First-principles data

Within DFT-LDA, the Hf2TaMoSi2(100) surface in Pmn21, orthorhombic (3.5 Å slab) is found to have a WF of 4.09 eV. Cs2Mg2Zn6AsP5 in Fmm2 was studied in SevenNet-l3i5 (machine-learned potential), where its ΔEf equals -0.41 eV per atom. Within OFR2, V2MoMn in P4/mmm, tetragonal is found to have a density of states N(E) averaged over approximately EF ± 0.4 eV of 0.619 states/eV per atom. Within DFT (PBEsol), Sc4Ta2BC3 in P1 is found to have an incompressibility of 138 GPa.